| Compound | Symmetry | Functional | Result |
|---|---|---|---|
| Mg4CaSi2 | #136 | r2SCAN meta-GGA | shear modulus 35.5 GPa; Young's modulus 86.9 GPa; Poisson ratio 0.23; density 2.12 g/cm³; hydrostatic bulk modulus 52.5 GPa; universal anisotropy index 0.09 |
| VCsCl14 | #5 | r2SCAN+rVV10 | electron density of states mass 16 m_e; effective density of conduction states at 300 K 1.7e+21 per cm³; distance to the next conduction band of its spin 0.22 eV; hole mass 29 m_e; hole mass within layers 20 m_e; hole density of states mass 11 m_e |